- bilayer of a-HfO2 on top of a-InGaZn4O7, O atom (bonded to 1 Ga at 1.83 Å and 2 Hf at 2.16 to 2.25 Å; 3.1 Å from the defect's centre; 0.8 Å into the amorphous HfO2 from the interface) at In on Hf's site (charge -1; 0.6 Å into the amorphous HfO2 from the interface) in a stack: HSE06 ΔSCF (remark: atoms' shifts narrowly missed their lab check; one small model of the interface) O 1s BE shift vs. the same atom without the defect -0.12 eV
- amorphous In-Zn-O with In:Zn = 1:5, O atom (of a hydroxyl; neighbours Zn at 1.93 Å (which has 4 O), Zn at 1.97 Å (4 O); H at 0.982 Å; 0.98 Å from the defect) at interstitial H (charge +1; as a hydroxyl; nearest metals Zn at 2.4 Å, Zn at 2.6 Å, Zn at 2.6 Å, Zn at 2.8 Å and Zn at 2.9 Å): HSE06 ΔSCF on r2SCAN geometries (remark: a learned potential made the glass; includes a lasting rearrangement of the glass; without the cell's charged background, about 0.2 eV higher per unit of positive charge) oxygen 1s core-level binding energy minus its mean value in the film without defects 0.79 eV
- In-Ga-Zn oxide (amorphous, 5:1:6 metal atomic ratio), O atom (neighbours Ga at 1.86 Å (which has 4 O), Zn at 2.01 Å (4 O), Zn at 2.04 Å (4 O), In at 2.23 Å (4 O); 3.32 Å from the defect) at an O vacancy with one H 3.3 Å away (charge -1; as H on metal; the missing O was bonded to 2 In and 2 Zn; the metals nearest to the vacant site are In at 1.6 Å, Zn at 1.8 Å, Zn at 2.0 Å, Zn at 2.3 Å and Zn at 3.6 Å): HSE06 ΔSCF on r2SCAN geometries (remark: not checked against measurements; a learned potential made the glass; it may ionize in a larger cell; metals trap two of the electrons, and in HSE06 such forms are almost never as stable as charge +1; without the cell's charged background, about 0.2 eV higher per unit of positive charge) oxygen 1s core-level binding energy minus its mean value in the film without defects 0.27 eV
- α-cristobalite SiO2(101) with 2.4 OSiMe3 and 2.4 OH per nm², O atom (in a molecule with no bond to the surface; bonded to C; accepting an H bond from O) of intact adsorbed benzaldehyde, coverage 0.61 per nm²: PBEsol ΔSCF on r2SCAN+rVV10 geometries (remark: not checked against measurements; one of several forms of this termination; at best metastable, as a reacted form is lower) core-level O 1s binding-energy shift (relative to O bonded to C in gaseous benzaldehyde) -0.34 eV
- tetragonal SnO, K–Y complex (K_{Sn}–Y_{Sn}), charge 0, atom: O with 2 Sn at 2.14 to 2.15 Å, 1 Y at 2.15 Å and 1 K at 2.65 Å, 2.1 Å from the defect: PBEsol ΔSCF on r2SCAN geometries (remark: such values missed their lab check) binding-energy shift of the O 1s photoemission peak from its position in the defect-free material -0.34 eV
- amorphous In-Zn-O with In:Zn = 2:1, O atom (neighbours In at 2.00 Å (which has 4 O), In at 2.08 Å (5 O), In at 2.11 Å (5 O)), defect-free, quenched sample 7: r2SCAN ΔSCF (remark: not checked against measurements; a learned potential made the glass) oxygen 1s core-level binding energy minus its mean value in the film without defects 0.05 eV
- hydroxylated (0001) surface of hexagonal La2O3 with 10.0 OH groups per nm², O atom (in C4H10AlO; bonded to C and Al, and to La of the surface; accepting 2 H bonds from O) of the adsorbed product of the step O-H* + AlMe2(OiPr) → O-AlMe(OiPr)* + CH4, coverage 0.83 per nm²: r2SCAN ΔSCF on r2SCAN+rVV10 geometries (remark: not checked against measurements; one of several forms of this termination; the surface is metastable, as it has a lower form; the product may have lower forms; a little less sure, as it converged slowly) O 1s core-electron binding energy shift (ΔCEBE) from O bonded to both C and Al in an isolated (CH3)2AlOCH(CH3)2 molecule -1.77 eV, final-state (screening) part of the O 1s shift (relative to O bonded to C and Al in gaseous AlMe2(OiPr)) -1.15 eV
- clean (0001) surface of titanium, O atom (bonded to 3 Ti of the surface; one of 2 alike) of reacted RuO4 (split into ORu (on Ti) and 3 × O (on Ti)), coverage 0.84 per nm²: r2SCAN ΔSCF on r2SCAN+rVV10 geometries (remark: not checked against measurements; other products may be lower) BE(O 1s) + Φ(adsorbate-free surface) − BE(O 1s, O bonded to Ru in RuO4 gas) -4.34 eV, O 1s BE shift, initial-state part (adsorbate-free surface WF added, reference: O bonded to Ru in gas-phase RuO4) -1.79 eV, O 1s BE shift due to final-state effects, referenced to O bound to Ru in RuO4 vapor (WF of the adsorbate-free surface added to the BE) -2.55 eV